Computed values

Ru [P63/mmc], Pd on Ru's site at the prismatic ⟨a⟩ edge dislocation, Burgers vector 1/3⟨11-20⟩, line along [0001], glide plane (1-100), one defect per 8.5 Å of line by DFT-PBEsol (remark: the same calculation in r2SCAN missed its lab check in other metals) → dislocation binding energy E_b (E_b > 0 means attraction) 0.81 eV
Zr5Sn3B (zirconium tin boride) [P63/mcm, No. 193], after r2SCAN structural relaxation by DFT-PBEsol → mean Fermi velocity v_F 3.23 ×10⁵ m/s
monoclinic As2Se3, Al_i by r2SCAN+rVV10 with HSE06 band edges (remark: a lower state may be missing; a further charge may be stable) → most positive thermodynamically stable charge state 3 e, lowest thermodynamically stable charge state 1 e
the reaction Al(acac)Cl* → Al(acac)* + Cl* on Al/Ni-terminated NiAl(110), acac: acetylacetonate by RPBE//rev-vdW-DF2 (remark: this method puts whole depositions too far uphill) → energy change of the surface reaction, each species adsorbed on its own 0.58 eV